Crystal & Space group & Theory & Remark & Result & expt. \\
\hline
β-Mo2N(101) deposited on α-BiTaO4(010) & - & r2SCAN+rVV10 with HSE06 band edges & this method failed a lab check: a barrier's change between two metals on one substrate & electron injection barrier 1.34 eV; hole injection barrier 2.87 eV & - \\
F-43m ScNiBi(110) on Pnma Ca2Si(011) & - & r2SCAN+rVV10 with HSE06 band edges & - & VBO (ScNiBi − Ca2Si) 0.359 eV; CBO (ScNiBi − Ca2Si) -0.113 eV & - \\
fcc Au(111) grown on hexagonal BaAg5(0001) & - & r2SCAN+rVV10 & - & ideal work of separation 2.33 J/m^2; shortest interatomic distance across the interface 2.82 angstrom; CPD 0.993 eV & - \\
cubic TiW(100) [bcc (100)] grown on cubic TiC(100) & - & r2SCAN+rVV10 & - & ideal work of separation 4.89 J/m^2; shortest interatomic distance across the interface 2.02 angstrom; CPD -0.523 eV & - \\
ZnxCd1−xSe (x = 0.1875)–Cd0.5Mg0.5S0.4375Se0.5625 heterointerface grown on InP(001) & - & HSE06 with spin–orbit coupling & - & CBO (Cd0.5Mg0.5S0.4375Se0.5625 − Zn0.1875Cd0.8125Se) 0.515 eV; VBO (Zn0.1875Cd0.8125Se − Cd0.5Mg0.5S0.4375Se0.5625) 0.637 eV; calculated band gap Eg of Zn0.1875Cd0.8125Se 1.46 eV; calculated band gap Eg of Cd0.5Mg0.5S0.4375Se0.5625 2.61 eV & - \\
C15 LuIr2(110) grown on rhombohedral LaAlO3(11-20) & - & r2SCAN+rVV10 & this method failed a lab check: work of separation & ideal work of separation 2.11 J/m^2 & - \\
pyrite-type PdAs2(100) grown on cubic CaSe(100) & - & r2SCAN+rVV10 & this method failed a lab check: work of separation & ideal work of separation 0.608 J/m^2 & - \\
PdPt2Si & Cmcm & r2SCAN+rVV10 & - & W_adh with MgO(001) (DFT, r²SCAN+rVV10) 0.93 J/m^2; interfacial energy with MgO(001) (r2SCAN+rVV10) 2.16 J/m^2; wetting ratio Wad/2γ with MgO(001) (r²SCAN+rVV10) 0.26 & - \\
rhombohedral RbLaSe2(11-20) grown on hexagonal MoTe2(0001) & - & r2SCAN+rVV10 & - & ideal work of separation 0.333 J/m^2; shortest interatomic distance across the interface 3.50 angstrom; interface dipole (ID) -0.319 eV & - \\
orthorhombic GeS(001) on top of hexagonal SrIn2P2(0001) & - & r2SCAN+rVV10 with HSE06 band edges & - & VBO (GeS − SrIn2P2) -0.534 eV; CBO (GeS − SrIn2P2) 0.152 eV & - \\
tetragonal Bi2O2Te(103) grown on cubic BaSnO3(110) & - & r2SCAN+rVV10 & - & ideal work of separation 1.02 J/m^2; shortest interatomic distance across the interface 2.03 angstrom; interface dipole (ID) -0.661 eV & - \\
Pt/GaAs(110) stack & - & r2SCAN with HSE06 band edges & this method failed a lab check: a barrier's change between two contacts on one III–V crystal; this method failed a lab check: a barrier's change between two nitrides or other such compounds on Si or Ge & electron injection barrier 0.695 eV; hole injection barrier 0.530 eV & Pt on GaAs: Schottky barrier for electrons = 0.9 eV (300 K, n-type), Schottky barrier for holes = 0.48 eV (300 K, p-type) \\
Gd/InAlAs2(001) stack & - & r2SCAN with HSE06 band edges & this method failed a lab check: a barrier's change between two contacts on one III–V crystal; this method failed a lab check: a barrier's change between two nitrides or other such compounds on Si or Ge; 4f levels left out & electron injection barrier 0.456 eV; hole injection barrier 0.904 eV & - \\
GaP1−xSbx (x = 0.625)–InP heterointerface grown on InP(001) & - & HSE06 with spin–orbit coupling & - & CBO (InP − GaP0.375Sb0.625) -0.406 eV; VBO (GaP0.375Sb0.625 − InP) 0.811 eV; calculated band gap Eg of GaP0.375Sb0.625 0.979 eV; calculated band gap Eg of InP 1.38 eV & - \\
hexagonal CaIn2P2(10-10) grown on cubic BaSnO3(110) & - & r2SCAN+rVV10 & - & ideal work of separation 1.05 J/m^2; shortest interatomic distance across the interface 2.13 angstrom; interface dipole (ID) -0.919 eV & - \\
C2/c PrNbO4(22-1) on R-3m Sr2NBr(0001) & - & r2SCAN+rVV10 with HSE06 band edges & 4f levels left out & VBO (PrNbO4 − Sr2NBr) -2.17 eV; CBO (PrNbO4 − Sr2NBr) 0.187 eV & - \\
PtSeS/SnS heterobilayer & - & HSE06 with r2SCAN's spin-orbit shift & - & calculated band gap Eg of SnS 2.13 eV; calculated band gap Eg of PtSeS 2.11 eV & - \\
a-HfO2 covered by AuHf & - & DFT (r2SCAN) & a learned potential made the glass & vacuum work function of the separated metal slab 3.67 eV; work of adhesion Wad for rigid separation 3.46 J/m^2 & - \\
cubic TiN(100) grown on cubic BaO(100) & - & r2SCAN+rVV10 & this method failed a lab check: work of separation & ideal work of separation 0.733 J/m^2 & - \\
Cu(111) on a Sr-terminated SrZrO3(101) substrate & - & r2SCAN+rVV10 with HSE06 band edges & - & electron injection barrier 1.87 eV & - \\
orthorhombic IrSi(101) deposited on cubic CaO(100) & - & r2SCAN+rVV10 with HSE06 band edges & this method failed a lab check: a barrier's change between two metals on one substrate & electron injection barrier 1.96 eV; hole injection barrier 3.35 eV & - \\
tetragonal Cs2HgO2(001) on top of cubic SrZrO3(100) & - & r2SCAN+rVV10 with HSE06 band edges & - & VBO (Cs2HgO2 − SrZrO3) -1.13 eV; CBO (Cs2HgO2 − SrZrO3) -2.57 eV & - \\
tetragonal TiAl3(112) deposited on trigonal CaSb2O6(10-11), coincidence cell 4 & - & r2SCAN+rVV10 with HSE06 band edges & this method failed a lab check: a barrier's change between two metals on one substrate & electron injection barrier 0.235 eV; hole injection barrier 4.57 eV & - \\
1L WS2 contacted by W(110) & - & r2SCAN+rVV10 & - & work of adhesion W_adh for rigid separation 1.54 J/m^2; interfacial spacing 2.38 angstrom; WF of the contact 4.90 eV; VL shift on addition of the two-dimensional layer -0.375 eV & - \\